DFT results

With DFT (r2SCAN), we obtain for dissolved Ga in TaSi2 in P6222 (rich limits from the elemental reference phases or the onset of spontaneous vacancy formation, neglecting secondary compound phases) (remark: this method missed its lab check) a Ta-rich equilibrium activation enthalpy of diffusion via V_Si, with its most stable site as the zero of energy of 2.03 eV and an equilibrium activation energy for diffusion by the Si vacancy mechanism, relative to its most stable site (Si-rich limit) of 2.72 eV. With RPBE on r2SCAN geometries, we obtain for dissolved Li in NbSi2 in P6222 (rich limits from the elemental reference phases or the onset of spontaneous vacancy formation, neglecting secondary compound phases) (remark: the same calculation in r2SCAN missed its lab check) a Nb-rich equilibrium activation enthalpy of diffusion via V_Si, with its most stable site as the zero of energy of 2.19 eV and an equilibrium activation energy for diffusion by the Si vacancy mechanism, relative to its most stable site (Si-rich limit) of 3.27 eV.